First-principles data

| compound | case | method | remark | result |
|---|---|---|---|---|
| exchange reaction BBr3(g) + SiH(CH3)3(g) → BHBr2(g) + SiBr(CH3)3(g) | - | r2SCAN-D4//ωB97X-D3(BJ) | not checked against measurements | ΔH‡(298 K) relative to separated reactants on the singlet surface 40.3 kJ mol⁻¹ |
| gas-phase abstraction Rh(MeCp)(chd) + O → Rh(cyclo[CH2CHCHCHCHCH])(MeCp) + OH | chd: 1,3-cyclohexadiene | PW6B95-D3(BJ)//ωB97X-D3(BJ) | the same calculation in ωB97M-V missed its lab check on activation energies; the saddle lies below the separated products | enthalpy barrier at 298 K with respect to the free reactants on the triplet potential energy surface -154.2 kJ mol⁻¹ |
| gas-phase formation of VCl3I and HCl from VCl4 and HI by protonolysis | - | PBE0-D3(BJ)//ωB97X-D3(BJ) | the same calculation in ωB97M-V missed its lab check on activation energies | enthalpy of activation at 298 K (doublet pathway, from separated reactants) 49.4 kJ mol⁻¹ |
| gas-phase abstraction Rh(EtCp)(chd) + OH → Rh(cyclo[C(CH2CH2)CHCHCHCH])(chd) + H2O | chd: 1,3-cyclohexadiene | PBE0-D3(BJ)//ωB97X-D3(BJ) | the same calculation in ωB97M-V missed its lab check on activation energies | enthalpy of activation at 298 K (doublet pathway, from separated reactants) -23.1 kJ mol⁻¹ |
| gas-phase formation of MoO(OH)2Cl2 and HCl from MoO(OH)Cl3 and H2O by protonolysis | - | PBE0-D3(BJ)//ωB97X-D3(BJ) | the same calculation in ωB97M-V missed its lab check on activation energies; the saddle lies below the separated products | ΔH‡(298 K) relative to separated reactants on the singlet surface -4.2 kJ mol⁻¹ |
| abstraction reaction GeCl4 + GeH3 → GeCl3 + GeH3Cl in the gas phase | - | PW6B95-D3(BJ)//ωB97X-D3(BJ) | the same calculation in ωB97M-V missed its lab check on activation energies | enthalpy of activation at 298 K (doublet pathway, from separated reactants) 12.5 kJ mol⁻¹ |